| Formula | Space group | Case | Theory | Remark | Result |
|---|---|---|---|---|---|
| monoclinic HfO2 | P21/c | Ta on Hf's site next to interstitial H, charge +1, spin 1/2, about C1 symmetry, nucleus: O with 1 Ta at 2.15 Å and 3 Hf at 2.16 to 2.25 Å, 2.15 Å from the atom with the most spin | r2SCAN on HSE06 geometries | this charge is never the stable one; in a test radical the isotropic part was over 25% off the all-electron value | Fermi contact hyperfine coupling a_iso of ¹⁷O -4.15 MHz; anisotropic ¹⁷O hyperfine coupling constant b (A∥ = a + 2b) -3.22 MHz |
| monoclinic ZrO2 | - | complex of a niobium-for-zirconium substitution and a magnesium-for-zirconium substitution, charge -2, spin 1/2, about C1 symmetry, nucleus: O with 3 Zr at 2.13 to 2.27 Å and 1 Nb at 2.19 Å, 2.19 Å from the atom with the most spin | HSE06 hybrid DFT | - | Fermi contact hyperfine coupling a_iso of ¹⁷O 0.82 MHz; anisotropic ¹⁷O hyperfine coupling constant b (A∥ = a + 2b) -3.07 MHz; Voronoi atomic spin population ρ 0.028 electrons; local p-channel spin population (PAW-sphere projection) 0.005 electrons |
| α-Al2O3 | R-3c | Ga on Al's site next to Ge on Al's site, charge 0, spin 1/2, about C3 symmetry, nucleus: O with 2 Al at 1.84 to 1.85 Å, 1 Ga at 2.05 Å and 1 Ge at 2.12 Å, 2.12 Å from the atom with the most spin, mean of 3 alike | DD-PBE0 on HSE06 geometries | this charge is never the stable one | Fermi contact hyperfine coupling a_iso of ¹⁷O -59.8 MHz; anisotropic ¹⁷O hyperfine coupling constant b (A∥ = a + 2b) -10.6 MHz; electric quadrupole interaction constant eQV_zz/h of O-17 2.40 MHz; Voronoi atomic spin population ρ 0.063 electrons |
| HfZrO4 | Pc | C on O's site next to Si on Hf's site, polar orthorhombic phase, Hf and Zr in alternate (001) planes, charge +1, spin 1/2, on the O site with 2 Hf and 1 Zr at a mean 2.11 Å, about C1 symmetry, nucleus: O with 1 C at 1.44 Å, 1 Hf at 2.13 Å and 2 Zr at 2.26 to 2.87 Å, 1.44 Å from the atom with the most spin | DD-PBE0 on HSE06 geometries | - | Fermi contact hyperfine coupling a_iso of ¹⁷O -6.09 MHz; anisotropic ¹⁷O hyperfine coupling constant b (A∥ = a + 2b) -13.3 MHz; electric quadrupole interaction constant eQV_zz/h of O-17 -7.63 MHz; Voronoi atomic spin population ρ 0.077 electrons |